First-principles data

ordered PdSe$_{0.5}$S$_{0.5}$ (No. 77) / vdW-DF-cx (remark: doubtful: it includes the strain energy of another functional's geometry) / ΔE$_{mix}$ vs. P42/m PdSe and P42/m PdS: 31.58 meV atom⁻¹